| Crystal | Symmetry | Case | Method | Remark | Specific surface energy [J m⁻²] |
|---|---|---|---|---|---|
| ordered GaP<sub>0.5</sub>Sb<sub>0.5</sub> (010) | C2/m | 7.3 Å thick layer | LDA | doubtful: it includes the strain energy of another functional's geometry | 0.73 |
| AuPd<sub>4</sub>Sn (110) | C2/m | 3.6 Å thick layer | r2SCAN+D3(BJ)+SOC | - | 1.89 |
| CuMoNi (11-20) | P-6m2 | 6.1 Å thick layer | HSE06 | doubtful: it includes the strain energy of another functional's geometry | 2.63 |
| Ge<sub>2</sub>Pd<sub>6</sub>Sb (10-10) | P-62m | 6.2 Å thick layer | PET-OMat-S (machine-learned potential) | - | 1.19 |
| Ti2CoPd | P4/mmm | (110) surface, 4.0 Å film | EAM (force field) | - | 1.63 |
| Al<sub>5</sub>Ni<sub>2</sub>Ta (100) | I4/mmm | 5.9 Å thick layer | SG4 | doubtful: it includes the strain energy of another functional's geometry | 2.02 |
| MgMnP | P4/nmm | (100) surface, 3.7 Å film | r2SCAN | - | 1.06 |
| WPt4 | I4/m | (110) surface, 8.8 Å film | EAM (force field) | - | 2.26 |
| Ag2HgGeS2Se2 | Fmm2 | (110) surface, 8.6 Å film | r2SCAN | - | 0.49 |
| CuK<sub>5</sub>Sb<sub>2</sub> (10-10) | R-3m | 5.1 Å thick layer | PBEsol | - | 0.29 |
| titanium aluminide (010) | Pmma | 17.4 Å thick layer | HSE06 | doubtful: it includes the strain energy of another functional's geometry | 1.64 |
| PtScSn (10-10) | P6<sub>3</sub>mc | 7.8 Å thick layer | r2SCAN+SOC | - | 1.71 |
| CoTi<sub>2</sub> (001) | I4/mmm | 9.5 Å thick layer | SevenNet-l3i5 (machine-learned potential) | - | 1.32 |
| Nb<sub>4</sub>Ti<sub>4</sub>Zn (100) | I4/mmm | 4.7 Å thick layer | PET-MAD-S 1.6 (machine-learned potential) | - | 2.30 |
| Ru<sub>3</sub>Ta (0001) | R-3m | 15.4 Å thick layer | PBEsol | - | 2.58 |
| potassium dichloroiodate (11-20) | P6<sub>3</sub>/mmc | 12.5 Å thick layer | SCAN+rVV10 | doubtful: it includes the strain energy of another functional's geometry | 0.14 |
| AsGa<sub>4</sub>N<sub>3</sub> (010) | Cm | 6.7 Å thick layer | PET-MAD-S 1.6 (machine-learned potential) | - | 0.66 |
| GeN<sub>2</sub>Sr<sub>6</sub> (010) | C2/m | 7.9 Å thick layer | HSE06 | doubtful: it includes the strain energy of another functional's geometry | 0.43 |
| La2AgIn3 | P3m1 | (11-20) surface, 9.8 Å film | r2SCAN+SOC | doubtful: it includes the strain energy of another functional's geometry | 1.05 |
| Ba2SnTe3 | C2/c | (001) surface, 4.5 Å film | PBEsol | - | 0.42 |
| AsO<sub>6</sub>SbSr (11-20) | P312 | 10.2 Å thick layer | r2SCAN | - | 1.09 |
| Pd4P | I41/a | (001) surface, 5.6 Å film | mBEEF | doubtful: it includes the strain energy of another functional's geometry | 1.33 |
| Ag<sub>3</sub>Sn (100) | I4/mmm | 6.3 Å thick layer | PBEsol | - | 0.93 |
| Zr4AuGa | P4/mcc | (101) surface, 6.3 Å film | PBEsol | - | 1.78 |